Computed values

At the r2SCAN+rVV10//rev-vdW-DF2 level, adsorbed AlHCl2 on Al-terminated Al3Ta(110) (remark: the same calculation in rev-vdW-DF2 missed its lab check) shows an adsorption energy (negative if bound) of -2.39 eV and a formation energy (against Al(s), HCl(g) and H2(g)) of -4.07 eV.

At the RPBE//r2SCAN+rVV10 level, the etch step (*Ge)2(*GeCl)GeCl + H2O(g) → (*Ge)2GeCl(OH) + *GeHCl (H2O breaking the Ge-Ge dimer bond) on chlorine-passivated Ge(100)-2×1 surface with one chlorine atom on each dimer atom (cell area 1.28 nm²) (remark: not checked against measurements) shows an adsorption energy before reaction (negative if bound) of 0.22 eV, a reaction energy (from the separated reactants to the product) of 1.51 eV and a reaction energy (from the separated reactants to the product, at the best site found) of 1.24 eV.

At the r2SCAN+rVV10 level, the reaction O-Si(nPr)(OMe)2* + H → O-Si(OMe)2* + C3H8 (ligand's removal by a hydrogen atom; following O-H* + Si(nPr)(OMe)3 → O-Si(nPr)(OMe)2* + MeOH; the grafted Si is bonded to one O of the surface) on OH-terminated α-cristobalite SiO2(101), 4.9 single SiOH/nm² (1.63 nm² supercell) shows a Bader charge of the reacting Si atom at the transition state of 2.77 e, a Bader charge of the reacting C atom at the transition state of -0.38 e and a Bader charge of the reacting H atom at the transition state of -0.07 e.

At the r2SCAN+rVV10 level, pseudomorphic Mo on the bare Ti-face of TiN(111) (2 atomic layers) (remark: the slab's magnetism may be an artefact) shows a work function of 4.27 eV, a shortest distance from the first layer to substrate Ti of 2.74 Å, a Bader charge per atom of the first layer of -0.40 e, a magnitude of the top layer's Hirshfeld spin moment per atom of 0.00 μB and a top layer's d-band centre relative to the Fermi level of -0.14 eV.

At the r2SCAN on HSE06 geometries level, the Mg_Ga-H_i complex in β-gallium sesquioxide (C2/m) (charge +1, spin 1/2, on the Ga site with 6 O at a mean 2.00 Å, about C1 symmetry, nucleus: O with 2 Ga at 1.82 Å and 1 Mg at 1.97 Å, 2.83 Å from the atom with the most spin) shows a quadrupole coupling eQVzz/h of ¹⁷O of 5.02 MHz and a net spin on the atom (in its Voronoi cell) of 0.058 electrons.

According to HSE06 ΔSCF on r2SCAN+rVV10 geometries, a C atom (bonded to 3 H and C; one of 2 alike) of intact adsorbed AlMe2(OiPr) on amorphous HfO2 bearing 6.7 OH groups per square nanometer (0.84 nm⁻² coverage) (remark: not checked against measurements; one small patch, and a learned potential made the glass) has a core-level C 1s binding-energy shift (relative to C bonded to 3 H and C in gaseous AlMe2(OiPr)) of -1.04 eV.

At the hybrid DFT (HSE06) level, H-decorated O vacancy near the interface of amorphous Al2O3 on amorphous InGa3Zn2O8 (within non-crystalline InGa3Zn2O8, 1.1 Å from interface no. 1) (remark: one site in one model; shallow levels aren't counted; the passivant doesn't stay bonded at the defect; includes a wider rearrangement of the stack) shows a stable charge across the gap of amorphous InGa3Zn2O8 of 3 e.

At the detailed balance with unit sticking on optB88-vdW//rev-vdW-DF2 level, Al/Ir-terminated IrAl(110) with adsorbed CH3OH (remark: the same calculation in rev-vdW-DF2 missed its lab check on binding energies) shows a log10 of the desorption rate constant in s⁻¹ (200 °C) of 8.0, a log10 of the desorption rate constant in s⁻¹ (300 °C) of 9.3 and a log10 of the desorption rate constant in s⁻¹ (400 °C) of 10.3.

At the DFT (r2SCAN) level, a near-interface O vacancy in a-SiO2/β-Ga2O3(010) (0.8 Å into the β-Ga2O3 from interface 1, total charge +1, reaction: H in the O vacancy → the vacancy + H on a nearby anion) (remark: one path at one site in one model; an end point may not be fully relaxed; the products have a lower arrangement; not checked against measurements) shows a reverse barrier of 0.92 eV and a reaction energy (final less initial state) of 0.82 eV.

At the r2SCAN+rVV10 level, W-substitutional Na in freestanding ML 2H-WS2 (remark: such values missed their lab check) shows a transition level above valence band (+1/0) of 0.08 eV, a transition level below conduction band (+1/0) of 1.89 eV, a transition level relative to the vacuum level (+1/0) of -5.87 eV, a transition level above valence band (0/-1) of 1.00 eV, a transition level below conduction band (0/-1) of 0.98 eV and a transition level relative to the vacuum level (0/-1) of -4.95 eV.

According to HSE06 (partly with r2SCAN force constants) + T-matrix and Boltzmann transport, interstitial As in 3C-SiC (F-43m) (charge +1, 2 unpaired electrons, no free-carrier scattering, 1e20 defects/cm³) (remark: the same calculation in r2SCAN missed its lab check on dopants that give free carriers; the defect's scattering is probably a little low; leaves out scattering by the defect's spin or reorientation; rough, as a distortion around the defect is nearly unstable) has a mean phonon-defect scattering rate from the force-constant change alone (2 THz) of 1.8 ns⁻¹, a mean phonon-defect scattering rate from the force-constant change alone (3 THz) of 22 ns⁻¹, a mean phonon-defect scattering rate from the force-constant change alone (4 THz) of 290 ns⁻¹, a mean phonon-defect scattering rate from the force-constant change alone (6 THz) of 170 ns⁻¹, a mean phonon-defect scattering rate from the force-constant change alone (8 THz) of 200 ns⁻¹ and a mean phonon-defect scattering rate from the force-constant change alone (12 THz) of 120 ns⁻¹.

According to rev-vdW-DF2, P substituting for one Ti atom at a depth of 1.1 Å in Si/Ti-terminated Ti5Si3(0001) (structural relaxation displaces phosphorus from the site) (remark: this method missed its lab check on pure metals; not fully relaxed) has a substitution energy (P taken from gaseous PH3 minus 3/2 H2, Ti returned to solid Ti) of 1.40 eV and a segregation energy (from the like site 3.8 Å deep, negative if this site is favored) of -0.17 eV.

At the r2SCAN ΔSCF on r2SCAN+rVV10 geometries level, an N atom (in C3H10NSi; bonded to H and Si, and to 2 Zr of the surface) of reacted SiMe3(NHSiMe3) (split into C3H9Si (on O) and C3H10NSi (on Zr)) on bare monoclinic ZrO2(-111) (coverage 0.75 per nm²) (remark: not checked against measurements; other products may be lower) shows a core-level N 1s binding-energy shift (relative to N bonded to H and 2 Si in gaseous SiMe3(NHSiMe3)) of -1.23 eV, an initial-state part of the N 1s shift (relative to N bonded to H and 2 Si in gaseous SiMe3(NHSiMe3)) of 0.60 eV and a final-state (screening) part of the N 1s shift (relative to N bonded to H and 2 Si in gaseous SiMe3(NHSiMe3)) of -1.83 eV.

At the ωB97M-V/SMD//B3LYP-D4 level, HF-induced splitting of Si(OSiH3)(OH)2-OSiH3 (SiO2 model cluster) at its Si–O bond under aqueous conditions (1 further explicit water, etchant at 1 mol/L, associative path) (remark: this method missed its lab check; in ωB97M-V/SMD it lies below a neighboring minimum, so is no barrier from that side) shows a Gibbs energy of the third transition state relative to the separated reactants (Si-O breaks, 25 °C) of 35.6 kJ/mol.

According to r2SCAN on r2SCAN+rVV10 geometries, an F atom (in F6Mo; bonded to Mo, and to In of the surface; one of 2 alike) of reacted MoF6 (turned into F6MoO (with O from the slab, on In and Zn)) on amorphous InGaZnO4 bearing 6.9 OH groups per square nanometer (0.86 nm⁻² coverage) (remark: one small patch, and a learned potential made the glass; the surface is metastable, as it has a lower form; other products may be lower) has a Bader charge of F (ground state) of -0.75 e, a Bader charge of F (with the core hole, counting its charge) of -0.04 e, an adsorbate's gain of Bader electrons with the core hole (which overstates the charge transfer) of 0.27 and a range of the initial-state F 1s shifts over the like atoms (highest less lowest) of 0.30 eV.

According to r2SCAN on HSE06 geometries, a Cu_Ti center in anatase (titanium(IV) oxide) (charge +2, spin 5/2, about Cs symmetry, nucleus: O with 1 Cu at 2.01 Å and 2 Ti at 2.08 to 2.16 Å, 2.01 Å from the atom with the most spin, mean of 2 alike) (remark: a lower, rearranged state exists) has a quadrupole coupling eQVzz/h of ¹⁷O of -11.3 MHz and a net spin on the atom (in its Voronoi cell) of 0.971 electrons.

At the PBEsol ΔSCF on r2SCAN+rVV10 geometries level, a surface In atom (bonded to 5 O, and to N of the adsorbate; 1.0 Å below the adsorbate-free surface's top heavy atom) beside the adsorbed product of the step O-H* + Hf(NEtMe)4 → O-Hf(NEtMe)3* + HNEtMe on bixbyite (Ia-3) In2O3 with a hydroxylated (111) face carrying bridging OH at an areal density of 3.4 nm⁻² (0.56 nm⁻² coverage) (remark: its lab check passed, but had no case like this; its calibration, in a metal, may not carry over; the product may have lower forms) shows a core-level In 3d5/2 binding energy (from the vacuum level of the adsorbate-free surface, calibrated to one measured line) of 448.20 eV.

At the rev-vdW-DF2 level, the reaction CH3CCCCH* → CH2CCCCH* + H* on Mo(110) shows a C-H distance in the transition state (breaking bond) of 1.58 Å, a magnitude of the transition state's imaginary frequency (rigid slab) of 1002 cm-1, a net Bader charge on the adsorbate in the transition state of -2.07 e and a zero-point correction to the forward barrier of -0.16 eV.

According to r2SCAN + Landauer transport, Ni-site Ag in the Σ5 (310)/[001] symmetric tilt GB of NiAl with the CsCl structure (GB solute coverage = 3.86 atoms nm⁻²) (remark: this method missed its lab check on pure metals' clean boundaries; may not be converged) has a specific resistance added to the clean boundary's of 0.137 fΩ m², a specific resistance of 0.711 fΩ m², a mean electron reflection probability of 41.6 % and a Landauer conductance per area of 0.5845 ×10¹⁵ S/m².

At the r2SCAN+rVV10 level, Bi single atom + V_S(top) + V_S(bottom), nearest pair, in free-standing 1T-PtS2 monolayer (remark: not checked against measurements; the empty opening is metastable; leaving the opening costs more) shows a barrier to pass through the sheet from where it lands of 2.17 eV.

According to rev-vdW-DF2, an ordered monolayer of the alkyne C14H26 (R-C≡CH → RCC* + ½ H2, R = dodecyl) on bare Ru(0001) surface (molecular coverage 4.54 nm⁻², 2 per periodic cell) (remark: this kind of calculation missed its lab check) has a monolayer thickness (from the uncoated surface's top atom to the molecules', not counting H) of 14.3 Å.

According to HISS, an interstitial H2 molecule in amorphous Ga-Zn oxide (Ga:Zn = 1:2) (mean over sites beside voids, Fermi level at the conduction band minimum, against H2 gas) (remark: a learned potential made the glass; not checked against measurements) has a formation energy (charge 0, where H2 stays whole) of 0.03 eV.

At the RPBE on r2SCAN+rVV10 geometries level, one V atom on free-standing monolayer 1H-WS2 with a vacancy of one W and all its six S neighbours (remark: the same calculation in r2SCAN+rVV10 missed its lab check; the empty opening is metastable) shows a binding energy (at its deepest site, against the free atom, positive if bound) of 6.42 eV and an energy relative to an adatom on the pristine sheet (at its deepest site) of -4.87 eV.

At the DFT-PBEsol level, a Cl_i center in diplatinum silicide (Pt2Si) (I4/mmm) (remark: not checked against measurements; a host atom left its site as it relaxed; may depend on the cell's size) shows a formation energy relative to that of Cl's most stable site (extreme Pt-rich limit, where a native defect costs no energy) of 1.93 eV, a formation energy relative to that of Cl's most stable site (extreme Si-rich limit, where a native defect costs no energy) of 2.43 eV and a formation energy relative to that of Cl's most stable site (chemical potentials midway between their two extremes) of 1.66 eV.